Calculated properties

Compound & System & Theory & Remark & ¹¹⁵In quadrupolar coupling constant C_Q [MHz] & η_Q \\
\hline
amorphous In-Ga-Zn oxide (In:Ga:Zn = 2:3:1) & In atom (neighbours O at 2.06, 2.07, 2.07, 2.09 and 2.43 Å; nearest metal Ga at 2.94 Å; 2.76 Å from the defect) at interstitial H (charge +1; as a hydroxyl; nearest metals In at 2.5 Å, In at 2.6 Å, In at 2.8 Å, In at 2.9 Å and Ga at 3.1 Å) & DFT-r2SCAN & such values missed their lab check, which had only other elements; a learned potential made the glass & 498 & 0.37 \\